Simulation summary

Q: What does HSE06-D3(BJ)//r²SCAN+rVV10 give for the reaction O-H* + HfCl4 → O-HfCl3* + HCl (first ligand exchange) on Si(100)-(2×1) with one OH and one H per dimer, all OH on the same side of the dimer row (1.18 nm² cell) (remark: not checked against measurements)?
A: The precursor-state adsorption energy before reaction (negative = bound) is -1.36 eV, the ΔE_rxn from the separated reactants to the separated products is -0.61 eV, the reaction energy from separated reactants to adsorbed products, before desorption is -0.85 eV and the E_des of the gaseous product is 0.25 eV.